Calculated properties

Calculations on LaMnB in P4/nmm with r2SCAN meta-GGA (remark: the magnetic order is undecided) yield a largest local moment of 2.21 μB, a μ0M of 0.00 T, an abs(P(EF)) of 0.00 % and a magnetic energy difference ΔE = E_other − EFM (lowest-energy other order) of -1 meV per magnetic atom.

With r2SCAN meta-GGA, we obtain for MnCoP2 in Pmc21 (remark: the magnetic order is undecided) a largest local moment of 1.81 μB, a μ0M of 0.00 T, an abs(P(EF)) of 0.00 % and a magnetic energy difference ΔE = E_other − EFM (lowest-energy other order) of -5.2 meV per magnetic atom.

With r2SCAN meta-GGA, we obtain for Fe3Cd2 in R-3m a largest local moment of 2.84 μB, a μ0M of 0.00 T, an abs(P(EF)) of 0.00 % and a magnetic energy difference ΔE = E_other − EFM (lowest-energy other order) of -5 meV per magnetic atom.

With r2SCAN meta-GGA, we obtain for RuO2 (ruthenium(IV) oxide) in P42/mnm a largest local moment of 0.75 μB, a μ0M of 0.00 T, an abs(P(EF)) of 0.00 % and a magnetic energy difference ΔE = E_other − EFM (lowest-energy other order) of -30 meV per magnetic atom.

Calculations on Co2P2O7 (cobalt pyrophosphate) in P21/c with r2SCAN+U yield a largest local moment of 2.62 μB, a μ0M of 0.00 T and a magnetic energy difference ΔE = E_other − EFM (lowest-energy other order) of -3 meV per magnetic atom.

With r2SCAN meta-GGA, we obtain for Ni4Ir3 in I4/mmm (remark: the magnetic order is undecided) a largest local moment of 0.87 μB, a μ0M of 0.00 T, an abs(P(EF)) of 0.00 % and a magnetic energy difference ΔE = E_other − EFM (lowest-energy other order) of -4 meV per magnetic atom.

Calculations on Ti2Mn4Al3 in I4/mmm with r2SCAN meta-GGA yield a largest local moment of 3.28 μB, a μ0M of 0.00 T, an abs(P(EF)) of 0.00 % and a magnetic energy difference ΔE = E_other − EFM (lowest-energy other order) of -69 meV per magnetic atom.

Calculations on TiIn in P4/mmm with r2SCAN meta-GGA yield a largest local moment of 0.82 μB, a μ0M of 0.00 T, an abs(P(EF)) of 0.00 % and a magnetic energy difference ΔE = E_other − EFM (lowest-energy other order) of -17 meV per magnetic atom.